Simulation summary

With r²SCAN+rVV10, we obtain for barium oxide (space group No. 129) a conduction-band effective mass of 0.73 m_0. In the lab, BaO (phase not stated) shows an electron mass of 0.59 m_e (600 K, Hall mobility).

Calculations on Al4As3Sb (space group No. 38) with PBEsol yield a conduction-band effective mass of 0.10 m_0.

Calculations on PZT 50/50 (space group No. 123) with LDA (remark: doubtful) yield a conduction-band effective mass of 0.72 m_0.

With revPBE, we obtain for WMoS2Se2 (space group Pm) (-3% biaxial strain in the (001) plane) (remark: doubtful) a conduction-band effective mass of 0.47 m_0.